hexagonal MgO3Zn2 [P6_3mc] / PBEsol / formation energy -1.90 eV per atom
orthorhombic Co5Fe6Ni [Pmmm], ε_[010] = -0.8%, uniaxial / PBE / maximum first-shell bond length around cobalt 2.468 angstrom / mean strain normal to the load axis 0.309 %
GeSe2Sn, nanosheet, isotropic in-plane strain of +2.4% / PBE (remark: doubtful) / average electron effective mass 0.23 m_e
monoclinic S2Si [P2_1/c] / r²SCAN / computed energy band gap 3.31 eV
monoclinic Ge5SiTaW2 [Cm] / PBEsol / density of states within about 0.2 eV of the Fermi energy 0.316 states/eV per atom
tetragonal Al2BiLaO6 [P4/nbm] / MACE-MPA-0 (machine-learned potential) / Γ-point frequency of the computational cell's topmost phonon branch 711.2 cm-1 / energy relative to the I-42m ordering 1.105 meV per atom
monoclinic AlAs3BGa [Cm] / rev-vdW-DF2 / density of states within about 0.4 eV of the Fermi energy 0.039 states/eV per atom
TiNbGe2Si2 [F222] / PET-MAD-S 1.6 (machine-learned potential) / volume per atom 15.1 Å3/atom
cubic SbTm [Fm-3m] / r²SCAN (remark: doubtful) / density of states within about 0.2 eV of the Fermi energy 2.573 states/eV per atom / average Fermi velocity 1.293 10⁵ m/s
hexagonal Be [P6_3/mmc] / PBEsol / incompressibility 124 GPa [experiment: bulk modulus 113.4 GPa (300 K, Rydberg-Vinet fit, updated ruby pressure scale, diamond anvil cell XRD)]
monoclinic Al2MoW [C2/m], under biaxial strain of +1% in the (001) plane / PET-MAD-S 1.6 (machine-learned potential) / volume per atom 15.4 Å3/atom
monoclinic Co3IrSi4 [Pm], lattice fixed to that of IrPd3Si4 / PBE / density of states within about 0.2 eV of the Fermi energy 0.807 states/eV per atom / maximum site-projected spin moment 0.000 μ_B